Calculated properties

Si(001)–SiO2 interface model 2, Si atom (bonded to 2 O at 1.59 to 1.61 Å, 1 Cl at 2.10 Å and 1 Si at 2.38 Å; bonded to the added Cl; 0.6 Å into the Si from the interface) at a regular Si-Si bond with added H and Cl (charge 0; 1.0 Å into the Si from the interface) in a stack
functional: HSE06 ΔSCF
remark: atoms' shifts narrowly missed their lab check; one small model of the interface; the frozen core made Si's shifts 12% too large in test molecules
change in the same atom's Si 2p binding energy on introducing the defect: 1.00 eV